First-principles data

Within PBE, YSc$_{2}$In$_{2}$N$_{5}$ (R$\bar{3}$m, #166) (biaxial ε$_{∥}$ = -0.5%, (0001) plane) is found to have a theoretical minimum direct band gap of 1.791 eV.

Be15Nb6Ni8 (Fm-3m) was studied in PBE, where its atomic volume equals 10.6 A^3/atom.

Within PBEsol, Hg2Mg2S3Se (P3m1) is found to have a lowest zone-centre optic mode frequency (negative when imaginary) of 23.27 1/cm.

alpha-germanium nitride was studied in optB88-vdW (remark: doubtful: it includes the strain energy of another functional's geometry), where its ΔE$_{f}$ equals -0.13 eV/atom. When Ge3N4 (phase not stated) is measured, the formation enthalpy is -61.9 kJ/mol, or -0.0917 eV/atom (298 K).

Pb$_{2}$CGe (P$\bar{4}$m2, #115) was studied in PBE, where its elastic constant C$_{33}$ equals 59.16 GPa and its elastic constant C$_{44}$ equals 25.79 GPa.

Li$_{2}$Au (R3m, #160) was studied in PBE, where its atomic volume equals 17.3 A^3/atom.

Ti4VC5 (R-3m) was studied in PET-OMAD-S (machine-learned potential), where its lowest zone-centre optic mode frequency (negative when imaginary) equals 139.8 1/cm.

ScPb2BiO6 (Amm2) (on the lattice of ScPb2NbO6) was studied in HSE06, where its theoretical minimum direct band gap equals 0.917 eV.

Within PET-OMAD-S (machine-learned potential), ordered InP$_{0.5}$As$_{0.5}$ (P$\bar{4}$m2, #115) is found to have a lowest zone-centre optic mode frequency (negative when imaginary) of 57.74 1/cm.

Within PBE, LaSnAlTiO$_{6}$ (F$\bar{4}$3m, #216) (-1% uniaxial strain parallel to [111]) (remark: doubtful: the cell's symmetry or starting geometry may have kept it from a lower structure) is found to have a harmonic mean of the directional hole effective masses of 0.877 m₀, an E$_{strain}$ of 1.087 meV atom⁻¹ and a tension-positive uniaxial stress of -2.866 GPa.

wurtzite CdTe (P63mc) (started as Cmc21) was studied in LDA, where its elastic constant C$_{33}$ equals 78.54 GPa, its elastic constant C$_{44}$ equals 12.25 GPa, its total energy per atom referenced to the wurtzite (B4) structure equals 0.00 meV atom⁻¹, its Poisson's ratio (Voigt–Reuss–Hill average) equals 0.355, its polycrystalline P-wave velocity equals 3.308 km/s and its transverse elastic wave velocity in the polycrystal equals 1.568 km/s. In experiments on CdTe (zincblende, F-43m), the Poisson's ratio is 0.41, the longitudinal speed of sound is 3.4 km/s (300 K) and the transverse speed of sound is 1.7 km/s (300 K).

Within LDA, Rb2CdSeSO6 (R3m) is found to have a theoretical E$_{g}$ of 3.22 eV.